{"compound": "amorphous SiO2 with 4.1 OH groups/nm²", "system": "O atom (in a molecule with no bond to the surface; bonded to C and Si; accepting an H bond from O; one of 2 alike) of intact adsorbed Si(nPr)(OMe)3, coverage 0.69 × 10¹⁴ cm⁻²", "method": "PBEsol ΔSCF on r2SCAN+rVV10 geometries", "remark": "not checked against measurements; one small patch, and a learned potential made the glass; the surface is metastable, as it has a lower form", "core-level O 1s binding-energy shift (relative to O bonded to C and Si in gaseous Si(nPr)(OMe)3) [eV]": 0.27}
{"compound": "monoclinic hafnia", "space_group": "No. 14", "system": "F_O–Ti_Hf, charge -1, spin 1, on the O site with 3 Hf at a mean 2.08 Å, about C1 symmetry, nucleus: O with 2 Hf at 1.98 to 2.06 Å and 1 Ti at 2.13 Å, 2.13 Å from the atom with the most spin", "method": "PBEsol on HSE06 geometries", "remark": "the sign means little, as η is near 1", "¹⁷O nuclear quadrupole coupling e²Qq/h [MHz]": 0.35}